Relaxed structures from a DFT study of F at the (11-23)[1-100] symmetric tilt grain boundary in hcp Ru

They can include metastable forms and reference structures, such as a clean host or a free molecule. Learned potentials proposed many of the starting structures, and made any amorphous part.

A periodic cell (1 F and 155 Ru atoms), relaxed in r2SCAN with the first 21 atoms held:
156
Lattice="7.0255 -5.8839 0 7.0255 5.8839 0 0 0 26.038" pbc="T T T"
Ru 4.684 -3.165 0
Ru 9.367 -3.165 0
Ru 7.025 2.719 0
Ru 1.209 0.243 0.578
Ru 5.892 0.243 0.578
Ru 10.576 0.243 0.578
Ru 6.915 -2.147 1.208
Ru 4.573 3.737 1.208
Ru 9.257 3.737 1.208
Ru 6.079 -4.632 1.687
Ru 3.737 1.252 1.687
Ru 8.42 1.252 1.687
Ru 7.972 -4.632 24.351
Ru 5.631 1.252 24.351
Ru 10.314 1.252 24.351
Ru 7.135 -2.147 24.83
Ru 4.794 3.737 24.83
Ru 9.478 3.737 24.83
Ru 3.475 0.243 25.46
Ru 8.159 0.243 25.46
Ru 12.842 0.243 25.46
Ru 4.52 -1.292 2.035
Ru 9.205 -1.295 2.038
Ru 6.862 4.589 2.033
Ru 8.403 -3.759 2.56
Ru 6.062 2.125 2.561
Ru 10.745 2.123 2.561
Ru 2.174 -0.335 3.082
Ru 6.857 -0.336 3.081
Ru 11.542 -0.337 3.082
Ru 6.07 -2.793 3.599
Ru 3.73 3.095 3.597
Ru 8.412 3.094 3.596
Ru 6.869 -5.28 4.08
Ru 4.529 0.602 4.081
Ru 9.211 0.602 4.08
Ru 3.736 -1.881 4.545
Ru 8.419 -1.88 4.544
Ru 6.08 4.005 4.542
Ru 2.177 1.537 5.034
Ru 6.861 1.535 5.035
Ru 11.543 1.539 5.033
Ru 1.401 -0.928 5.531
Ru 6.085 -0.933 5.531
Ru 10.773 -0.932 5.53
Ru 6.868 -3.41 6.022
Ru 4.529 2.465 6.026
Ru 9.214 2.472 6.024
Ru 3.739 -0.008 6.514
Ru 8.427 -0.007 6.517
Ru 13.107 -0.012 6.516
Ru 4.527 -2.489 7.004
Ru 9.219 -2.489 6.998
Ru 6.876 3.392 7.002
Ru 1.409 0.917 7.487
Ru 6.095 0.914 7.497
Ru 10.774 0.912 7.489
Ru 2.181 -1.557 7.995
Ru 11.55 -1.553 7.983
Ru 6.875 -1.55 7.976
Ru 6.086 -4.005 8.49
Ru 3.755 1.847 8.49
Ru 8.43 1.859 8.484
Ru 4.554 -0.625 8.947
Ru 6.889 5.268 8.949
Ru 9.229 -0.628 8.954
Ru 3.733 -3.095 9.44
Ru 8.426 -3.122 9.425
Ru 6.097 2.775 9.426
Ru 2.188 0.318 9.921
Ru 6.891 0.327 9.945
Ru 11.551 0.317 9.921
Ru 6.102 -2.166 10.434
Ru 10.768 -2.164 10.468
Ru 8.446 3.751 10.505
Ru 6.884 -4.606 10.982
Ru 4.612 1.312 10.95
Ru 9.207 1.25 11.018
Ru 3.737 -1.271 11.338
Ru 6.059 4.64 11.341
Ru 8.437 -1.303 11.354
Ru 9.31 -3.775 11.816
Ru 4.618 -3.736 11.801
Ru 6.965 2.153 11.805
Ru 1.228 -0.274 12.378
Ru 10.644 -0.276 12.384
F 5.158 -0.171 12.55
Ru 4.677 3.125 13.016
Ru 7.075 -2.785 13.078
Ru 9.388 3.09 13.054
Ru 8.017 -0.274 13.533
Ru 12.851 -0.248 13.625
Ru 3.287 -0.324 13.803
Ru 4.767 -3.732 14.21
Ru 9.436 -3.724 14.234
Ru 7.09 2.19 14.217
Ru 5.614 -1.234 14.625
Ru 10.246 -1.23 14.666
Ru 7.998 4.662 14.696
Ru 9.48 1.268 15.032
Ru 7.173 -4.586 15.085
Ru 4.806 1.309 15.109
Ru 3.264 -2.169 15.595
Ru 7.95 -2.108 15.563
Ru 5.586 3.76 15.568
Ru 2.473 0.342 16.146
Ru 11.841 0.334 16.091
Ru 7.16 0.353 16.073
Ru 5.618 -3.057 16.584
Ru 10.298 -3.066 16.613
Ru 7.966 2.797 16.606
Ru 4.834 -0.601 17.078
Ru 9.5 -0.597 17.087
Ru 7.157 5.283 17.089
Ru 7.945 -3.995 17.572
Ru 5.614 1.882 17.555
Ru 10.296 1.874 17.562
Ru 7.178 -1.528 18.049
Ru 2.498 -1.543 18.065
Ru 11.859 -1.536 18.054
Ru 7.955 0.934 18.535
Ru 12.639 0.932 18.541
Ru 3.277 0.928 18.552
Ru 4.835 -2.475 19.029
Ru 9.517 -2.473 19.039
Ru 7.175 3.412 19.034
Ru 0.941 0.011 19.527
Ru 5.623 0.009 19.525
Ru 10.307 0.009 19.529
Ru 7.176 -3.399 20.017
Ru 4.838 2.487 20.021
Ru 9.52 2.481 20.017
Ru 3.28 -0.922 20.508
Ru 7.963 -0.922 20.508
Ru 12.647 -0.92 20.506
Ru 2.507 1.548 21.006
Ru 7.191 1.547 21.001
Ru 11.874 1.548 21.003
Ru 5.63 -1.868 21.493
Ru 10.314 -1.869 21.497
Ru 7.972 4.013 21.493
Ru 7.181 -5.271 21.958
Ru 4.839 0.613 21.957
Ru 9.522 0.61 21.958
Ru 7.98 -2.78 22.44
Ru 5.639 3.104 22.441
Ru 10.322 3.102 22.441
Ru 2.511 -0.33 22.956
Ru 7.194 -0.329 22.958
Ru 11.878 -0.329 22.957
Ru 5.647 -3.755 23.477
Ru 3.304 2.129 23.48
Ru 7.988 2.13 23.478
Ru 4.847 -1.291 24.006
Ru 9.531 -1.29 24.006
Ru 7.189 4.594 24.004

A periodic cell (1 F and 156 Ru atoms), relaxed in r2SCAN with the first 21 atoms held:
157
Lattice="7.0255 -5.8839 0 7.0255 5.8839 0 0 0 26.038" pbc="T T T"
Ru 4.684 -3.165 0
Ru 9.367 -3.165 0
Ru 7.025 2.719 0
Ru 1.209 0.243 0.578
Ru 5.892 0.243 0.578
Ru 10.576 0.243 0.578
Ru 6.915 -2.147 1.208
Ru 4.573 3.737 1.208
Ru 9.257 3.737 1.208
Ru 6.079 -4.632 1.687
Ru 3.737 1.252 1.687
Ru 8.42 1.252 1.687
Ru 7.972 -4.632 24.351
Ru 5.631 1.252 24.351
Ru 10.314 1.252 24.351
Ru 7.135 -2.147 24.83
Ru 4.794 3.737 24.83
Ru 9.478 3.737 24.83
Ru 3.475 0.243 25.46
Ru 8.159 0.243 25.46
Ru 12.842 0.243 25.46
Ru 4.517 -1.293 2.025
Ru 9.2 -1.294 2.024
Ru 6.857 4.591 2.023
Ru 10.743 2.124 2.55
Ru 8.401 -3.761 2.551
Ru 6.059 2.124 2.551
Ru 2.168 -0.336 3.073
Ru 6.851 -0.335 3.071
Ru 11.535 -0.335 3.071
Ru 6.062 -2.789 3.586
Ru 3.72 3.094 3.584
Ru 8.403 3.096 3.582
Ru 6.862 -5.281 4.064
Ru 4.519 0.6 4.067
Ru 9.204 0.602 4.066
Ru 3.727 -1.88 4.528
Ru 8.412 -1.879 4.523
Ru 6.067 4 4.527
Ru 2.164 1.532 5.02
Ru 6.848 1.537 5.016
Ru 11.532 1.537 5.018
Ru 1.389 -0.936 5.513
Ru 6.074 -0.933 5.511
Ru 10.758 -0.934 5.514
Ru 6.859 -3.415 6
Ru 4.515 2.468 6.002
Ru 9.2 2.471 5.997
Ru 3.725 -0.01 6.494
Ru 8.411 -0.009 6.486
Ru 13.091 -0.012 6.49
Ru 4.515 -2.485 6.974
Ru 9.201 -2.497 6.974
Ru 6.851 3.401 6.97
Ru 1.392 0.913 7.467
Ru 6.071 0.913 7.469
Ru 10.753 0.914 7.462
Ru 2.167 -1.558 7.962
Ru 6.853 -1.555 7.959
Ru 11.531 -1.559 7.96
Ru 6.073 -4.018 8.437
Ru 8.406 1.853 8.429
Ru 3.729 1.856 8.454
Ru 4.518 -0.611 8.932
Ru 9.198 -0.636 8.921
Ru 6.864 5.256 8.916
Ru 3.736 -3.091 9.388
Ru 8.411 -3.119 9.393
Ru 6.057 2.776 9.406
Ru 2.177 0.31 9.913
Ru 6.845 0.331 9.899
Ru 11.555 0.319 9.876
Ru 10.753 -2.186 10.449
Ru 6.06 -2.134 10.418
Ru 8.413 3.739 10.431
Ru 9.222 1.241 10.843
Ru 6.857 -4.618 10.911
Ru 4.522 1.239 10.98
Ru 8.434 -1.266 11.278
Ru 6.062 4.637 11.315
Ru 3.698 -1.268 11.36
Ru 9.22 -3.765 11.832
Ru 4.589 -3.726 11.78
Ru 6.889 2.164 11.798
Ru 10.723 -0.3 12.26
Ru 1.215 -0.309 12.367
Ru 5.994 -0.274 12.483
Ru 6.811 -2.826 12.85
Ru 4.685 3.095 12.991
Ru 8.389 0.528 13.083
Ru 9.335 3.039 13.051
Ru 3.438 -0.267 13.641
Ru 12.788 -0.315 13.702
F 8.428 -1.443 13.797
Ru 4.761 -3.769 14.233
Ru 9.509 -3.79 14.264
Ru 7.075 2.291 14.301
Ru 5.584 -1.287 14.71
Ru 10.427 -1.184 14.685
Ru 8.023 4.679 14.706
Ru 7.185 -4.613 15.054
Ru 4.841 1.285 15.056
Ru 9.509 1.33 15.163
Ru 3.307 -2.137 15.609
Ru 5.591 3.808 15.63
Ru 7.916 -2.173 15.728
Ru 2.528 0.334 16.14
Ru 7.184 0.346 16.097
Ru 11.859 0.358 16.153
Ru 5.657 -3.091 16.624
Ru 10.34 -3.082 16.633
Ru 7.983 2.809 16.669
Ru 4.847 -0.597 17.117
Ru 9.526 -0.588 17.099
Ru 7.188 5.297 17.117
Ru 7.974 -3.993 17.574
Ru 5.64 1.876 17.574
Ru 10.318 1.891 17.628
Ru 2.522 -1.534 18.083
Ru 7.194 -1.531 18.099
Ru 11.883 -1.535 18.087
Ru 3.291 0.934 18.569
Ru 7.97 0.935 18.562
Ru 12.66 0.936 18.583
Ru 4.856 -2.468 19.063
Ru 9.537 -2.474 19.057
Ru 7.185 3.41 19.065
Ru 5.637 0.011 19.545
Ru 10.322 0.007 19.545
Ru 0.96 -0.005 19.552
Ru 7.196 -3.401 20.039
Ru 4.848 2.491 20.038
Ru 9.529 2.482 20.044
Ru 3.292 -0.919 20.53
Ru 7.977 -0.926 20.528
Ru 12.659 -0.917 20.528
Ru 2.52 1.549 21.019
Ru 7.203 1.545 21.02
Ru 11.884 1.55 21.025
Ru 5.641 -1.867 21.513
Ru 10.325 -1.87 21.514
Ru 7.98 4.018 21.517
Ru 7.188 -5.269 21.974
Ru 4.847 0.612 21.969
Ru 9.53 0.612 21.969
Ru 7.99 -2.782 22.452
Ru 5.648 3.101 22.455
Ru 10.329 3.103 22.455
Ru 2.517 -0.328 22.968
Ru 7.202 -0.329 22.967
Ru 11.885 -0.329 22.968
Ru 5.649 -3.755 23.489
Ru 3.307 2.13 23.488
Ru 7.991 2.129 23.488
Ru 4.852 -1.291 24.015
Ru 9.535 -1.291 24.018
Ru 7.195 4.593 24.019

A periodic cell (1 F and 156 Ru atoms), relaxed in r2SCAN with the first 21 atoms held:
157
Lattice="7.0255 -5.8839 0 7.0255 5.8839 0 0 0 26.038" pbc="T T T"
Ru 4.684 -3.165 0
Ru 9.367 -3.165 0
Ru 7.025 2.719 0
Ru 1.209 0.243 0.578
Ru 5.892 0.243 0.578
Ru 10.576 0.243 0.578
Ru 6.915 -2.147 1.208
Ru 4.573 3.737 1.208
Ru 9.257 3.737 1.208
Ru 6.079 -4.632 1.687
Ru 3.737 1.252 1.687
Ru 8.42 1.252 1.687
Ru 7.972 -4.632 24.351
Ru 5.631 1.252 24.351
Ru 10.314 1.252 24.351
Ru 7.135 -2.147 24.83
Ru 4.794 3.737 24.83
Ru 9.478 3.737 24.83
Ru 3.475 0.243 25.46
Ru 8.159 0.243 25.46
Ru 12.842 0.243 25.46
Ru 4.518 -1.29 2.026
Ru 9.201 -1.289 2.025
Ru 6.86 4.594 2.025
Ru 8.404 -3.755 2.549
Ru 6.062 2.128 2.552
Ru 10.746 2.129 2.551
Ru 2.17 -0.33 3.072
Ru 6.854 -0.328 3.071
Ru 11.538 -0.328 3.072
Ru 6.068 -2.781 3.587
Ru 3.725 3.103 3.586
Ru 8.407 3.101 3.584
Ru 6.867 -5.271 4.066
Ru 4.525 0.611 4.07
Ru 9.21 0.61 4.066
Ru 3.733 -1.869 4.527
Ru 8.418 -1.868 4.526
Ru 6.075 4.014 4.529
Ru 2.171 1.548 5.016
Ru 6.854 1.548 5.018
Ru 11.539 1.55 5.02
Ru 1.396 -0.922 5.513
Ru 6.081 -0.922 5.514
Ru 10.767 -0.92 5.515
Ru 6.863 -3.398 6.001
Ru 4.528 2.485 6.003
Ru 9.211 2.485 5.999
Ru 3.734 0.013 6.491
Ru 8.419 0.01 6.487
Ru 13.102 0.003 6.491
Ru 4.522 -2.465 6.98
Ru 9.209 -2.473 6.976
Ru 6.867 3.406 6.979
Ru 1.4 0.93 7.461
Ru 6.085 0.931 7.476
Ru 10.769 0.938 7.473
Ru 2.173 -1.539 7.948
Ru 6.868 -1.536 7.952
Ru 11.544 -1.527 7.969
Ru 3.747 1.89 8.436
Ru 8.424 1.863 8.442
Ru 6.084 -4.004 8.454
Ru 4.537 -0.597 8.93
Ru 9.216 -0.6 8.92
Ru 6.865 5.29 8.927
Ru 3.729 -3.081 9.404
Ru 8.436 -3.073 9.395
Ru 6.08 2.808 9.41
Ru 2.214 0.344 9.865
Ru 6.867 0.341 9.927
Ru 11.56 0.347 9.923
Ru 6.092 -2.124 10.415
Ru 10.751 -2.102 10.447
Ru 8.427 3.728 10.405
Ru 6.878 -4.599 10.821
Ru 4.522 1.315 10.926
Ru 9.212 1.281 10.945
Ru 3.714 -1.221 11.332
Ru 8.439 -1.235 11.319
Ru 6.075 4.63 11.365
Ru 4.589 -3.666 11.795
Ru 9.305 -3.716 11.822
Ru 6.943 2.147 11.801
Ru 1.39 -0.395 12.204
Ru 10.636 -0.248 12.368
Ru 5.846 -0.175 12.485
Ru 6.929 -2.574 12.94
Ru 4.7 3.097 13.048
Ru 9.354 3.093 12.992
F 7.048 -4.854 13.057
Ru 8.159 -0.242 13.597
Ru 3.399 -0.305 13.694
Ru 12.659 -0.411 13.837
Ru 4.73 -3.755 14.244
Ru 9.486 -3.705 14.244
Ru 7.107 2.11 14.235
Ru 5.621 -1.256 14.727
Ru 10.337 -1.246 14.705
Ru 7.968 4.599 14.681
Ru 4.821 1.252 15.08
Ru 9.515 1.275 15.097
Ru 7.165 -4.639 15.233
Ru 7.95 -2.156 15.59
Ru 3.286 -2.13 15.603
Ru 5.62 3.702 15.632
Ru 2.487 0.324 16.127
Ru 7.182 0.309 16.125
Ru 11.83 0.315 16.18
Ru 5.613 -3.104 16.643
Ru 10.317 -3.103 16.64
Ru 7.964 2.784 16.625
Ru 4.829 -0.621 17.124
Ru 9.502 -0.624 17.104
Ru 7.181 5.271 17.114
Ru 7.965 -4.027 17.592
Ru 5.622 1.842 17.594
Ru 10.295 1.864 17.598
Ru 7.181 -1.557 18.078
Ru 11.874 -1.564 18.093
Ru 2.502 -1.549 18.073
Ru 3.278 0.92 18.57
Ru 7.964 0.912 18.566
Ru 12.645 0.912 18.581
Ru 4.838 -2.493 19.06
Ru 9.527 -2.482 19.061
Ru 7.181 3.385 19.059
Ru 0.946 -0.012 19.549
Ru 10.314 -0.005 19.547
Ru 5.631 -0.009 19.551
Ru 7.183 -3.414 20.039
Ru 4.84 2.469 20.04
Ru 9.52 2.469 20.035
Ru 3.283 -0.935 20.525
Ru 7.968 -0.938 20.524
Ru 12.654 -0.936 20.527
Ru 2.511 1.538 21.02
Ru 7.196 1.536 21.02
Ru 11.878 1.534 21.023
Ru 5.633 -1.878 21.512
Ru 10.318 -1.879 21.512
Ru 7.976 4.003 21.511
Ru 7.183 -5.281 21.972
Ru 4.841 0.6 21.973
Ru 9.525 0.6 21.969
Ru 7.984 -2.788 22.452
Ru 5.643 3.093 22.454
Ru 10.325 3.096 22.452
Ru 2.513 -0.335 22.966
Ru 7.197 -0.335 22.966
Ru 11.881 -0.336 22.966
Ru 5.648 -3.76 23.489
Ru 3.306 2.123 23.488
Ru 7.991 2.122 23.486
Ru 4.85 -1.294 24.015
Ru 9.533 -1.294 24.015
Ru 7.192 4.591 24.017

A periodic cell (1 F and 156 Ru atoms), relaxed in r2SCAN with the first 21 atoms held:
157
Lattice="7.0255 -5.8839 0 7.0255 5.8839 0 0 0 26.038" pbc="T T T"
Ru 4.684 -3.165 0
Ru 9.367 -3.165 0
Ru 7.025 2.719 0
Ru 1.209 0.243 0.578
Ru 5.892 0.243 0.578
Ru 10.576 0.243 0.578
Ru 6.915 -2.147 1.208
Ru 4.573 3.737 1.208
Ru 9.257 3.737 1.208
Ru 6.079 -4.632 1.687
Ru 3.737 1.252 1.687
Ru 8.42 1.252 1.687
Ru 7.972 -4.632 24.351
Ru 5.631 1.252 24.351
Ru 10.314 1.252 24.351
Ru 7.135 -2.147 24.83
Ru 4.794 3.737 24.83
Ru 9.478 3.737 24.83
Ru 3.475 0.243 25.46
Ru 8.159 0.243 25.46
Ru 12.842 0.243 25.46
Ru 4.515 -1.289 2.022
Ru 9.199 -1.291 2.023
Ru 6.857 4.593 2.021
Ru 8.401 -3.757 2.548
Ru 6.059 2.128 2.548
Ru 10.744 2.129 2.547
Ru 2.166 -0.329 3.069
Ru 6.851 -0.328 3.068
Ru 11.533 -0.329 3.067
Ru 6.062 -2.781 3.582
Ru 3.719 3.1 3.582
Ru 8.403 3.101 3.581
Ru 6.862 -5.276 4.066
Ru 4.52 0.61 4.065
Ru 9.204 0.611 4.062
Ru 3.727 -1.87 4.522
Ru 8.412 -1.871 4.522
Ru 6.067 4.014 4.521
Ru 2.163 1.542 5.016
Ru 11.533 1.549 5.01
Ru 6.846 1.55 5.014
Ru 1.387 -0.924 5.511
Ru 6.075 -0.921 5.506
Ru 10.759 -0.923 5.506
Ru 6.859 -3.4 5.994
Ru 4.518 2.482 5.995
Ru 9.197 2.49 5.993
Ru 3.721 0.007 6.487
Ru 8.405 0.004 6.481
Ru 13.098 0.001 6.487
Ru 4.51 -2.468 6.968
Ru 9.201 -2.48 6.973
Ru 6.855 3.399 6.973
Ru 10.759 0.937 7.445
Ru 1.392 0.935 7.465
Ru 6.07 0.932 7.466
Ru 2.154 -1.541 7.956
Ru 6.853 -1.535 7.955
Ru 11.537 -1.535 7.952
Ru 6.071 -3.998 8.426
Ru 8.405 1.868 8.442
Ru 3.737 1.874 8.451
Ru 4.518 -0.596 8.92
Ru 9.215 -0.602 8.868
Ru 6.859 5.297 8.934
Ru 3.715 -3.072 9.36
Ru 8.41 -3.085 9.395
Ru 6.064 2.798 9.404
Ru 2.178 0.334 9.913
Ru 6.83 0.329 9.917
Ru 11.539 0.328 9.87
Ru 6.052 -2.103 10.387
Ru 10.76 -2.142 10.429
Ru 8.414 3.756 10.444
Ru 6.869 -4.633 10.846
Ru 9.231 1.284 10.91
Ru 4.52 1.294 10.96
Ru 8.454 -1.185 11.243
Ru 3.715 -1.228 11.343
Ru 6.059 4.647 11.342
Ru 4.475 -3.712 11.703
Ru 9.253 -3.749 11.791
Ru 6.916 2.164 11.792
Ru 10.712 -0.291 12.294
Ru 1.232 -0.299 12.37
Ru 5.957 -0.192 12.492
F 6.429 -3.636 12.773
Ru 4.681 3.074 13.028
Ru 9.356 3.089 13.028
Ru 8.361 0.317 13.279
Ru 7.758 -2.138 13.39
Ru 3.46 -0.29 13.66
Ru 12.787 -0.398 13.752
Ru 4.725 -3.817 14.203
Ru 9.49 -3.818 14.285
Ru 7.072 2.271 14.254
Ru 10.179 -1.277 14.61
Ru 5.631 -1.306 14.714
Ru 8.03 4.643 14.706
Ru 4.868 1.249 15.089
Ru 7.208 -4.69 15.158
Ru 9.546 1.348 15.196
Ru 3.328 -2.133 15.61
Ru 5.561 3.755 15.633
Ru 8.014 -2.176 15.797
Ru 7.205 0.327 16.06
Ru 11.817 0.316 16.13
Ru 2.515 0.314 16.158
Ru 5.638 -3.125 16.629
Ru 3.323 2.784 16.643
Ru 7.969 2.798 16.66
Ru 4.864 -0.63 17.108
Ru 9.546 -0.602 17.11
Ru 7.178 5.276 17.109
Ru 7.968 -4.03 17.613
Ru 5.652 1.844 17.585
Ru 10.324 1.878 17.632
Ru 2.519 -1.551 18.088
Ru 7.175 -1.554 18.124
Ru 11.884 -1.554 18.094
Ru 3.296 0.916 18.576
Ru 7.971 0.912 18.555
Ru 12.656 0.917 18.573
Ru 4.853 -2.481 19.066
Ru 9.536 -2.487 19.065
Ru 7.186 3.389 19.071
Ru 0.956 -0.021 19.556
Ru 5.633 0.007 19.56
Ru 10.321 -0.005 19.558
Ru 7.193 -3.415 20.048
Ru 4.849 2.474 20.039
Ru 9.526 2.468 20.046
Ru 3.292 -0.933 20.531
Ru 7.981 -0.937 20.533
Ru 12.661 -0.933 20.529
Ru 2.517 1.54 21.024
Ru 7.202 1.534 21.022
Ru 11.885 1.538 21.024
Ru 5.639 -1.875 21.516
Ru 10.323 -1.879 21.516
Ru 7.98 4.006 21.518
Ru 7.187 -5.281 21.977
Ru 4.846 0.604 21.977
Ru 9.529 0.604 21.975
Ru 7.988 -2.79 22.456
Ru 5.648 3.095 22.457
Ru 10.33 3.096 22.459
Ru 2.516 -0.336 22.969
Ru 7.201 -0.334 22.97
Ru 11.884 -0.334 22.968
Ru 5.65 -3.76 23.489
Ru 3.308 2.122 23.489
Ru 7.991 2.125 23.489
Ru 4.852 -1.293 24.017
Ru 9.536 -1.293 24.021
Ru 7.194 4.59 24.02

A periodic cell (1 F and 155 Ru atoms), relaxed in r2SCAN with the first 21 atoms held:
156
Lattice="7.0255 -5.8839 0 7.0255 5.8839 0 0 0 26.038" pbc="T T T"
Ru 4.684 -3.165 0
Ru 9.367 -3.165 0
Ru 7.025 2.719 0
Ru 1.209 0.243 0.578
Ru 5.892 0.243 0.578
Ru 10.576 0.243 0.578
Ru 6.915 -2.147 1.208
Ru 4.573 3.737 1.208
Ru 9.257 3.737 1.208
Ru 6.079 -4.632 1.687
Ru 3.737 1.252 1.687
Ru 8.42 1.252 1.687
Ru 7.972 -4.632 24.351
Ru 5.631 1.252 24.351
Ru 10.314 1.252 24.351
Ru 7.135 -2.147 24.83
Ru 4.794 3.737 24.83
Ru 9.478 3.737 24.83
Ru 3.475 0.243 25.46
Ru 8.159 0.243 25.46
Ru 12.842 0.243 25.46
Ru 4.514 -1.291 2.035
Ru 9.196 -1.289 2.036
Ru 6.856 4.594 2.034
Ru 8.396 -3.756 2.56
Ru 6.054 2.128 2.56
Ru 10.737 2.127 2.561
Ru 2.158 -0.333 3.084
Ru 6.843 -0.329 3.081
Ru 11.525 -0.328 3.083
Ru 6.051 -2.784 3.597
Ru 3.71 3.102 3.598
Ru 8.394 3.104 3.596
Ru 6.848 -5.273 4.082
Ru 4.508 0.611 4.083
Ru 9.19 0.613 4.08
Ru 3.714 -1.866 4.543
Ru 8.394 -1.873 4.545
Ru 6.053 4.013 4.542
Ru 2.147 1.548 5.034
Ru 11.511 1.549 5.035
Ru 6.833 1.551 5.032
Ru 1.373 -0.92 5.535
Ru 6.054 -0.924 5.535
Ru 10.736 -0.929 5.54
Ru 6.83 -3.4 6.026
Ru 4.495 2.486 6.024
Ru 9.178 2.48 6.025
Ru 3.702 0.008 6.51
Ru 8.383 0.001 6.51
Ru 13.064 0.002 6.511
Ru 4.49 -2.476 7.006
Ru 9.167 -2.473 7.008
Ru 6.83 3.408 6.996
Ru 1.356 0.937 7.482
Ru 6.042 0.927 7.492
Ru 10.735 0.937 7.495
Ru 2.134 -1.514 8.003
Ru 6.823 -1.54 7.993
Ru 11.494 -1.543 8.004
Ru 6.039 -4.011 8.489
Ru 3.678 1.874 8.478
Ru 8.377 1.876 8.477
Ru 9.169 -0.605 8.933
Ru 6.835 5.288 8.945
Ru 4.49 -0.596 8.953
Ru 3.691 -3.086 9.424
Ru 6.038 2.799 9.407
Ru 8.361 -3.069 9.456
Ru 2.125 0.327 9.922
Ru 6.777 0.338 9.959
Ru 11.52 0.318 9.956
Ru 6.031 -2.152 10.504
Ru 10.656 -2.099 10.464
Ru 8.381 3.759 10.453
Ru 4.505 1.305 10.925
Ru 6.778 -4.647 10.99
Ru 9.19 1.3 10.973
Ru 3.667 -1.208 11.341
Ru 8.324 -1.192 11.294
Ru 6.037 4.609 11.346
Ru 4.508 -3.724 11.822
Ru 6.906 2.15 11.799
F 2.797 2.266 12.001
Ru 1.225 -0.264 12.385
Ru 10.569 -0.269 12.396
Ru 5.853 -0.219 12.432
Ru 7.115 -2.753 13.042
Ru 9.313 3.116 12.993
Ru 4.928 3.188 13.227
Ru 8.151 -0.265 13.618
Ru 12.857 -0.227 13.595
Ru 3.46 -0.352 13.682
Ru 2.554 2.137 14.115
Ru 4.835 -3.729 14.216
Ru 7.17 2.138 14.256
Ru 5.708 -1.28 14.681
Ru 10.357 -1.244 14.686
Ru 7.996 4.644 14.7
Ru 7.232 -4.595 15.043
Ru 4.909 1.228 15.063
Ru 9.581 1.268 15.054
Ru 8.057 -2.157 15.545
Ru 3.328 -2.142 15.583
Ru 5.686 3.735 15.63
Ru 2.535 0.333 16.076
Ru 7.235 0.311 16.104
Ru 11.918 0.33 16.1
Ru 5.679 -3.106 16.621
Ru 3.321 2.764 16.563
Ru 8.029 2.783 16.613
Ru 4.882 -0.625 17.088
Ru 9.567 -0.618 17.088
Ru 7.226 5.273 17.1
Ru 8.01 -4.012 17.557
Ru 5.664 1.858 17.561
Ru 10.357 1.86 17.566
Ru 7.231 -1.556 18.043
Ru 11.905 -1.557 18.062
Ru 2.546 -1.55 18.052
Ru 3.32 0.92 18.532
Ru 8.004 0.917 18.545
Ru 12.689 0.914 18.546
Ru 4.877 -2.487 19.04
Ru 9.564 -2.489 19.024
Ru 7.218 3.399 19.035
Ru 0.983 -0.005 19.527
Ru 5.666 -0.009 19.527
Ru 10.345 -0.004 19.529
Ru 7.215 -3.411 20.017
Ru 4.872 2.471 20.014
Ru 9.555 2.475 20.017
Ru 3.315 -0.931 20.505
Ru 7.996 -0.932 20.505
Ru 12.681 -0.934 20.509
Ru 2.538 1.539 20.998
Ru 7.219 1.537 21
Ru 11.903 1.536 21.001
Ru 5.655 -1.881 21.495
Ru 10.339 -1.877 21.491
Ru 7.997 4.005 21.493
Ru 7.203 -5.277 21.958
Ru 4.861 0.605 21.96
Ru 9.544 0.604 21.958
Ru 8.001 -2.789 22.441
Ru 5.657 3.096 22.441
Ru 10.342 3.096 22.442
Ru 2.524 -0.333 22.954
Ru 7.209 -0.335 22.955
Ru 11.891 -0.335 22.955
Ru 5.656 -3.758 23.477
Ru 3.314 2.124 23.478
Ru 7.997 2.125 23.478
Ru 4.855 -1.293 24.005
Ru 9.537 -1.293 24.005
Ru 7.196 4.591 24.006
